formula; space group; system; theory; remark; result
hexagonal B2Co3Ti; #191; -; PBEsol; -; "c13 221.0 GPa; c33 385.3 GPa; c44 182.0 GPa; maximum site-projected spin moment 0.146 Bohr magnetons; νH 0.270; aggregate compressional wave velocity VP 8.038 km s⁻¹"
Sr4Sb2O; I4mm; -; r2SCAN; -; "c13 25.22 GPa; c33 55.38 GPa; c44 26.88 GPa; νH 0.224; aggregate compressional wave velocity VP 4.117 km s⁻¹; transverse acoustic velocity vT in polycrystalline form 2.456 km s⁻¹"
rhombohedral HfLu2O6Sr; #148; -; PBEsol; -; "c13 62.41 GPa; c33 195.4 GPa; c44 54.84 GPa; νH 0.279; aggregate compressional wave velocity VP 5.134 km s⁻¹; transverse acoustic velocity vT in polycrystalline form 2.841 km s⁻¹"
V2CrCu; P4/mmm; -; r2SCAN; -; "c13 180.2 GPa; c33 281.7 GPa; c44 94.18 GPa; νH 0.345; aggregate compressional wave velocity VP 6.496 km s⁻¹; transverse acoustic velocity vT in polycrystalline form 3.157 km s⁻¹"
tetragonal AuV; #123; -; PBEsol; -; "c13 174.8 GPa; c33 272.3 GPa; c44 120.6 GPa; νH 0.332; aggregate compressional wave velocity VP 4.685 km s⁻¹; transverse acoustic velocity vT in polycrystalline form 2.350 km s⁻¹"
MgPt2Ni; P4/mmm; spins ferromagnetic; PBEsol; -; "c13 147.6 GPa; c33 214.6 GPa; c44 107.6 GPa; maximum site-projected spin moment 0.494 Bohr magnetons; νH 0.306; aggregate compressional wave velocity VP 4.537 km s⁻¹"
rhombohedral Cu2MnPt2; #166; -; r2SCAN; not the ground state; "c13 118.3 GPa; c33 291.0 GPa; c44 55.45 GPa; maximum site-projected spin moment 3.827 Bohr magnetons; νH 0.332; aggregate compressional wave velocity VP 4.483 km s⁻¹"
tetragonal AlInMgTe4; #82; -; PBEsol; -; "c13 21.66 GPa; c33 41.72 GPa; c44 20.95 GPa; νH 0.268; aggregate compressional wave velocity VP 3.114 km s⁻¹; transverse acoustic velocity vT in polycrystalline form 1.752 km s⁻¹"